10^19.1 cm⁻³ Cd-doped GaAs from growth at 475 °C and anion share 0.7 was studied in r2SCAN (remark: an upper limit), where its log10 of the compensating charge per cm³ equals 12.